Within HSE06 (relaxed in HSE06), an O vacancy in amorphous In-Ga-Zn oxide (In:Ga:Zn = 2:1:2) (remark: a learned potential made the glass; probably too shallow; leaves out levels buried in the valence band; some of its traps are shallow in r2SCAN, and may ionise in a larger cell) is found to have a standard deviation over sites of the occupied Kohn-Sham defect level, charge 0 of 0.30 eV.